{"formula": "Ta_W at the (112)[11̄0] symmetric tilt grain boundary in C11b WSi₂", "case": "one solute atom per 0.82 nm²", "xc": "RPBE", "remark": "not checked against measurements", "ΔE_seg for the lowest-energy segregation site, bulk WSi₂ substitutional reference (negative = attractive) [eV]": -0.58}